Relaxed structures from a DFT study of Ti on Hf's site next to Zr on Hf's site in HfO2 (P21/c)

They can include metastable forms, forms that only their symmetry keeps from distorting, and reference structures, such as a clean host or a free molecule. Many lattices were held, and may come from another functional. Learned potentials proposed many of the starting structures, and made any amorphous part.

A supercell with the defect (46 Hf, 96 O, 1 Ti and 1 Zr atoms, charge -2, net moment 2 μB), relaxed in HSE06:
144
Lattice="-4.2489 10.3633 -5.2169 4.2489 10.3633 5.2169 11.0918 -5.1816 -5.2374" pbc="T T T"
Zr 7.784 5.38 -8.92
O 6.157 6.528 -7.943
O 6.627 3.831 -7.719
O 6.656 9.034 -7.732
O 8.464 0.853 -7.025
O 3.367 6.049 -7.044
O 8.477 6.07 -7.008
O 8.476 11.242 -7.041
Hf 5.079 4.973 -6.762
Hf 5.08 10.138 -6.759
Hf 7.303 2.369 -6.316
Hf 2.164 7.564 -6.288
Hf 7.304 7.559 -6.316
O -1.21 8.674 -6.067
O 9.027 -1.731 -6.039
O 3.909 3.46 -6.03
O 9.005 3.46 -6.019
O 3.942 8.616 -6.05
O 9.023 8.653 -6.036
O 10.847 -3.913 -5.371
O 0.681 6.372 -5.359
O 10.857 6.435 -5.355
O 10.807 11.62 -5.355
O 5.736 1.253 -5.345
O 10.837 1.265 -5.323
O 5.749 6.433 -5.34
O 0.597 11.636 -5.336
O 5.732 11.615 -5.341
O 1.229 9.148 -5.199
O 6.213 3.926 -5.11
O 6.227 9.113 -5.115
O 8.037 1.724 -4.42
O 2.963 6.897 -4.43
O 8.045 6.914 -4.417
O -2.192 12.132 -4.412
O 2.922 12.073 -4.43
O 8.038 12.088 -4.425
Hf 9.772 -2.379 -4.159
Ti -0.409 7.991 -4.165
Hf 4.65 7.99 -4.152
Hf 9.775 7.989 -4.159
Hf 9.769 13.166 -4.154
Hf 4.644 2.816 -4.139
Hf 9.76 2.805 -4.147
Hf -0.458 13.178 -4.137
Hf 4.631 13.16 -4.144
Hf 6.867 0.212 -3.705
Hf 11.987 0.225 -3.711
Hf 1.73 5.436 -3.696
Hf 6.875 5.4 -3.705
Hf 11.98 5.393 -3.722
Hf 1.718 10.531 -3.711
Hf 6.872 10.58 -3.701
Hf 12.006 10.602 -3.725
Hf 6.872 15.764 -3.697
O 8.597 -0.867 -3.434
O 3.471 4.312 -3.416
O 8.589 4.315 -3.42
O -1.652 9.548 -3.386
O 3.492 9.499 -3.427
O 8.593 9.497 -3.431
O 3.477 14.67 -3.425
O 8.584 14.671 -3.428
O 5.315 1.343 -2.734
O 10.416 1.338 -2.728
O 5.321 6.523 -2.733
O 10.417 6.504 -2.746
O 0.191 11.713 -2.727
O 5.311 11.702 -2.731
O 10.414 11.692 -2.738
O 5.301 16.88 -2.743
O 0.218 6.454 -2.648
O 5.789 -1.343 -2.544
O 0.676 3.827 -2.499
O 10.892 3.844 -2.505
O 5.788 3.852 -2.503
O 5.792 9.032 -2.503
O 10.887 9.007 -2.514
O 0.748 9.082 -2.453
O 0.675 14.215 -2.5
O 5.785 14.209 -2.499
O 2.505 0.886 -1.816
O 7.613 0.86 -1.818
O 7.616 6.048 -1.81
O 12.726 6.048 -1.835
O 2.546 6.092 -1.826
O 7.617 11.23 -1.817
O 2.52 11.252 -1.821
O 2.514 16.409 -1.822
Hf -0.9 10.112 -1.565
Hf 4.224 -0.24 -1.513
Hf -0.879 4.986 -1.533
Hf 4.216 4.97 -1.541
Hf 9.331 4.964 -1.535
Hf 4.207 10.145 -1.538
Hf 9.341 10.144 -1.548
Hf -0.888 15.34 -1.524
Hf 4.229 15.325 -1.519
Hf 1.329 2.376 -1.09
Hf 6.431 2.363 -1.087
Hf 11.547 2.375 -1.092
Hf 1.309 7.561 -1.111
Hf 6.44 7.56 -1.092
Hf 11.565 7.556 -1.106
Hf 1.327 12.726 -1.095
Hf 6.438 12.737 -1.085
Hf 1.379 17.924 -1.04
O 3.042 3.48 -0.806
O 8.156 3.452 -0.82
O 13.251 3.472 -0.815
O 3.052 8.646 -0.8
O 8.163 8.639 -0.823
O 3.042 13.825 -0.801
O 4.882 6.439 -0.119
O 9.992 6.438 -0.133
O 4.878 11.605 -0.12
O 0.24 3.941 0.112
O 5.358 3.929 0.106
O 10.454 3.924 0.106
O 0.228 9.094 0.126
O 5.362 9.099 0.11
O 10.473 9.108 0.086
O 0.246 14.292 0.108
O 5.354 14.257 0.119
O 0.217 19.465 0.103
O 2.072 6.897 0.791
O 7.188 6.905 0.792
O 12.298 6.899 0.784
O 2.072 12.069 0.793
O 7.185 12.08 0.791
O 2.03 17.242 0.787
Hf 3.787 7.985 1.081
Hf 8.906 7.993 1.068
Hf 3.788 13.167 1.084
Hf 6.011 5.403 1.524
Hf 6.012 10.572 1.526
O 2.615 4.326 1.806
O 2.602 9.48 1.809
O 7.736 9.504 1.78
O 2.612 14.658 1.814
O 4.448 6.515 2.491
O 4.436 11.688 2.485
O 4.915 9.035 2.715
Hf 3.358 10.141 3.69
